Calculated properties

sphalerite-type cuprous fluoride
functional: PBE
mass density: 4.690 g/cm3
⟨dNN⟩: 2.117 Å
lattice constant a: 4.890 Å
average F-site bond length (4 nearest neighbors): 2.117 Å